[DFT (r2SCAN)] Al on AlSb (110): interface energy = 1.01 J/m²
[r²SCAN+rVV10] PbF4 (001) covered by Au (100) (remark: this method failed a lab check: work of separation): work of separation = 1.06 J/m²
[r²SCAN+rVV10] NdSF (001) covered by BiOBr (001): work of separation = 0.582 J/m², shortest distance across = 3.20 Å, interface dipole = -0.497 eV
[HSE06 with spin–orbit coupling] In0.5625Ga0.4375As/Al0.625Ga0.375As0.625Sb0.375 on In0.375Al0.625As(001): electron barrier from the first layer into the second = 0.951 eV, hole barrier from the first layer into the second = 0.0249 eV, calculated first layer's gap = 0.625 eV, calculated second layer's gap = 1.60 eV
[r²SCAN+rVV10] Li3Sb (110) covered by hexagonal La (0001): shortest distance across = 3.12 Å, interface dipole = -0.183 eV
[r²SCAN+rVV10] tetragonal silicon(IV) sulfide [I-42d, no. 122], partner: Ag(001): work of adhesion to Ag(001) by r2SCAN+rVV10 = 0.63 J/m², wetting ratio with Ag(001) by r2SCAN+rVV10 = 0.25, energy of the interface with Ag(001) by r2SCAN+rVV10 = 1.49 J/m²
[r²SCAN+rVV10 with HSE06 band edges] Pm-3m HoTl(110) on Pmc21 AlGaN2(100) [wurtzite (11-20)], fit 2 (remark: this method failed a lab check: a barrier's change between two metals on one substrate; 4f levels left out): electron barrier = 1.82 eV, hole barrier = 2.56 eV
[r²SCAN with HSE06 band edges] Bi on Si (001): electron barrier = 0.581 eV, hole barrier = 0.538 eV
[r²SCAN+rVV10 with HSE06 band edges] RuO2 (110) contact to GeSe monolayer (remark: the sheet didn't stay whole; this method failed a lab check: a barrier's change between two contacts, against spectra): electron barrier = 1.11 eV, hole barrier = 0.761 eV
[DFT (r2SCAN)] Hf3TaN [Pm-3m, no. 221]: energy given off on taking up solid Mg = 0.00 eV per Mg atom, mass that the first step takes up as Mg = 0.0 %
[r²SCAN+rVV10 with HSE06 band edges] RbI (110) on a K3As (0001) substrate: valence offset (film less substrate) = -3.32 eV, conduction offset (film less substrate) = 0.558 eV
[DFT (r2SCAN)] antiperovskite Mg3PN: density = 2.74 g/cm³, energy above competing phases = 14 meV/atom, cohesive energy = 3.54 eV/atom
[HSE06 with spin–orbit coupling] In0.5625Ga0.4375As/In0.3125Al0.6875As heterojunction (substrate: In0.375Al0.625As(001)): electron barrier from the first layer into the second = 0.813 eV, hole barrier from the first layer into the second = 0.396 eV, calculated first layer's gap = 0.625 eV, calculated second layer's gap = 1.83 eV
[r²SCAN+rVV10 with HSE06 band edges] Mo0.5W0.5Se2/HfSeS heterobilayer: electron barrier from the lower sheet into the upper = 1.02 eV
[r²SCAN+rVV10] Al5C3N (0001) covered by trigonal La2O3 (0001): work of separation = 0.795 J/m², shortest distance across = 1.92 Å, interface dipole = -0.348 eV
[r²SCAN+rVV10 with HSE06 band edges] MgO (100) on a SrAu2O4 (101) substrate: valence offset (film less substrate) = -0.257 eV, conduction offset (film less substrate) = 3.31 eV
[r²SCAN+rVV10] ScTaO4 (010) covered by BAs (110): work of separation = 0.446 J/m², shortest distance across = 1.46 Å, interface dipole = 1.81 eV
[DFT (r2SCAN)] LaMg2Si2 [P4/mmm]: energy given off on taking up solid Mg = 0.00 eV per Mg atom, mass that the first step takes up as Mg = 0.0 %
[r²SCAN+rVV10 with HSE06 band edges] hexagonal ZnS (10-10) [4H polytype] on a BaZnOS (010) substrate: valence offset (film less substrate) = 0.370 eV, conduction offset (film less substrate) = 0.434 eV
[DFT (r2SCAN)] Hf2BSb [P63/mmc]: mass that the first step takes up as Mg = 3.5 %
[r²SCAN+rVV10] CaMg2N2 (0001) covered by AlN (0001)B, fit 2: work of separation = 2.45 J/m², shortest distance across = 1.77 Å, interface dipole = -0.245 eV
[DFT (r2SCAN)] Mg2Ir2B [Immm, no. 71]: net magnetic moment = 0.00 μB/atom
[DFT (r2SCAN)] Ta4Ni4B3 [P-6m2, no. 187]: shear modulus = 66 GPa, Young's modulus = 183 GPa
[r²SCAN with HSE06 band edges] VN on CdSe (0001) (remark: this method failed a lab check: a barrier's change between two contacts on one III–V crystal; this method failed a lab check: a barrier's change between two nitrides or other such compounds on Si or Ge): electron barrier = -0.224 eV, hole barrier = 1.64 eV